With HSE06 ΔSCF on r2SCAN geometries, we obtain for a Ga atom (with a share of the trapped electrons; neighbours O at 1.95, 1.97 and 2.05 Å; nearest metal Ga at 2.46 Å; 1.43 Å from the defect) at an O vacancy (charge 0; the missing O was bonded to 3 Ga; nearest metals Ga at 1.4 Å, Ga at 1.5 Å, Ga at 2.8 Å, Ga at 3.2 Å and Ga at 3.3 Å) in am-Ga₂O₃ (remark: not checked against measurements; a learned potential made the glass) a core-level Ga 2p binding-energy shift (relative to its element's mean in the defect-free film) of 0.00 eV.